NiSi in Pnma, (100) surface, MnP-type structure, axes b < a < c, 15.3 Å slab, cut between atomic planes 0.87 Å apart, with Ni outermost on one side and Si on the other, reconstructed in a cell of 5.56 × 6.69 Å, on the side cut with Si outermost, for the Si atom 0.14 Å below the outermost atom by r²SCAN (remark: r2SCAN probably overstates the clean faces' magnetism) => q_Bader 0.25 e, d_min(Si-Ni) 2.315 Å
hydroxylated α-Al2O3(0001), with 15.3 bridging OH per nm², band of the bend of OH bonded to two Al (one mode per cell) at the reacting site before the step O-MoF5* + H2O → O-MoF4(OH)* + HF (earlier: MoF6 binds at O-H and loses F as HF), 1.4 nm² cell by GGA-PBEsol (remark: such values missed their lab check in r2SCAN+rVV10; less sure, as it couples to atoms that were held) => ω_harm 867 cm^-1
SiO₂ glass of ordinary density modelled by the bond-switching method, one N2 molecule, diffusion bottleneck of a single cell, in an Si7O7 ring, centered 2.38 Å from the closest atom of the guest-free glass, closest contact d(N–O) = 2.53 Å by r2SCAN+rVV10 (remark: this method missed its lab check on average over such films; the glass is a bond-switching model) => E_TS − E_gas for permeation (TS: highest point of the easiest path through the glass, gas: free-gas reference state) 0.72 eV, bottleneck energy of the easiest diffusion path through the glass, relative to the most stable site 0.99 eV, ZPE correction to the activation energy of permeation 0.06 eV
H-terminated 4H-SiC(112̄0) (apart from the reaction site), band of the Si-H stretch of SiH3 bonded to C (mixed with the Si-H stretch of SiH bonded to three C; the lower in wavenumber of 2 such; 2 modes per cell) at the reacting site after the step SiH4(g) → SiH3* + H* (at two bonded surface atoms (bare Si and bare C)), in-plane cell area of 1.1 nm² by rev-vdW-DF2 (remark: the product may have lower forms) => intensity-weighted harmonic frequency ΣI_iω_i/ΣI_i 2120 cm^-1
gas-phase dissociation GeH3(NEt2) → GeH2(NEt2) + H by B2GP-PLYP-D3(BJ)//ωB97X-D3(BJ) (remark: not checked against measurements) => BDE at 0 K 3.27 eV
non-crystalline Si₂N₂O, reaction Si-N + HF → Si-F + H-N of one molecule with one Si-N bond, attack on Si bonded to 4 N, cleaving one typical 1.75 Å bond to N that links 3 Si, at 109° and 121° to that bond by r2SCAN on r2SCAN+rVV10 geometries (remark: not checked against measurements; a learned potential made the glass) => reactant complex energy with respect to the isolated molecule and the empty glass -0.24 eV
gaseous MoMe(CO)2⁻, triplet, anion of: dicarbonyl(methyl)molybdenum by ωB97X-D3(BJ) (remark: a ground state's spin is unsure) => ZPE 1.333 eV
bare Ru(0001), reaction AlCl3 → AlCl2* + Cl* at a full inhibitor layer of aniline (bound by aniline → C6H6N* + ½ H2; 1.9 per nm²), 1.57 nm² cell, gas at 10 Pa by transition-state theory on optB88-vdW//r2SCAN+rVV10 (remark: not checked against measurements; an unconfirmed saddle; with estimated vibrations) => common logarithm of the net per-site reaction rate in s⁻¹ at 150 °C, competition from other reactions ignored 4.3, common logarithm of the net per-site reaction rate in s⁻¹ at 250 °C, competition from other reactions ignored 4.3, common logarithm of the net per-site reaction rate in s⁻¹ at 350 °C, competition from other reactions ignored 4.3
β-Si₃N₄(0001) surface terminated with 6.0 OH nm⁻² and 6.0 NH nm⁻², reaction C3H9Si* + H2 → C3H10Si + H* at a full inhibitor layer of (dimethylamino)trimethylsilane (bound by SiMe3(NMe2) + H* → SiC3H9* + C2H7N; 2.0 per nm²), supercell area 1.50 nm², p_gas = 10 Pa by transition-state theory on rev-vdW-DF2//r2SCAN+rVV10 (remark: r2SCAN+rVV10 missed its lab check on layers' densities and losses; the slab has a lower form) => Arrhenius activation energy E_a with the adsorbed state as initial state, T = 250 °C 2.53 eV, log10 of the first-order rate constant for reaction of the adsorbed species, in s⁻¹, at 250 °C -15.0, log10 of the reverse rate constant in s⁻¹ at 250 °C -1.9, log10 of the probability of reaction per gas-surface collision at 250 °C -27.1
Ru_5 cluster on the clean Ti-terminated TiN(111) surface, lowest-energy non-flat-lying structure by GGA-PBEsol (remark: the slab's magnetism may be an artefact; the heaped form may be barely stable, or a saddle) => shortest Ru-Ru bond length in the cluster 2.23 Å, distance to the nearest surface Ti atom 2.47 Å, Σq_Bader over the cluster atoms -2.39 e, sum of the Hirshfeld spin moments of the cluster atoms 1.2 μB, binding energy of the cluster to the surface, relative to the free cluster in the same frozen geometry (positive if bound) 12.56 eV
organosilica glass (SiCOH) with Si:CH3 = 3:2 (model composition Si₂₇C₁₈O₄₅H₅₄), reaction Si-CH3 + HF → Si-F + CH4 of one molecule with one Si-CH3 bond, at one 1.83 Å bond picked for a low transition state, with the attacked Si bonded to 3 O and 1 C, and the leaving C to 3 H and 1 Si at angles of 110°, 111° and 113° to the bond, before the molecule comes by r2SCAN+rVV10 (remark: the glass is a bond-switching model) => Bader charge on Si at the site of attack 3.15 e, atoms-in-molecules (AIM) net charge of the leaving carbon -0.80 e
substrate-free ZrO₂ film with a thickness of 5 cation layers, cut parallel to the (111) plane of the polar Pca21 crystal, polar c axis, 1 O replaced with F (2 F per O) on each face of a 46 Å² surface cell by one-shot HSE06 on r2SCAN+rVV10 orbitals and geometries (remark: not checked against measurements) => polymorph energy of the bulk from which the slab was cut, measured from the monoclinic (P21/c) bulk 62.4 meV per cation
gas-phase bond fission of MnH₂ yielding MnH + H by ωB97M-V//ωB97X-D3(BJ) (remark: not checked against measurements; a ground state's spin is unsure) => BDE at 0 K 3.07 eV
dissociation of adsorbed CH₃CH into adsorbed CH₃C and H on Cu(111) by optB88-vdW//rev-vdW-DF2 (remark: the same calculation in rev-vdW-DF2 missed its lab check) => activation barrier relative to the adsorbed reactant 0.80 eV
TaN(100) (cubic, clean, distorted), Si atom (bonded to N and 3 C) of intact adsorbed SiMe3(NMe2), surface concentration Γ = 0.65 nm⁻² by r2SCAN on r2SCAN+rVV10 geometries (remark: the thin slab distorts; the surface is metastable, as it has a lower form; at best metastable, as a reacted form is lower; the hole is probably overscreened in this small cell) => Bader atomic charge q(Si) in the core-hole final state, hole charge counted 1.97 e, Bader electrons gained by the adsorbate upon core-hole creation (overestimates the charge transfer) 0.51
trigonal Ni₂Al₃ in P3̄m1, carbon trapped by the aluminum vacancy, minimum-energy Al position, C coordination: 4 Ni + 1 Al by r²SCAN => C vibrational energy ħω (lowest of three modes, frozen host lattice) 24 meV, C LVM energy (middle of 3 modes, fixed host) 34 meV, ħω_max of the three C modes (fixed host) 44 meV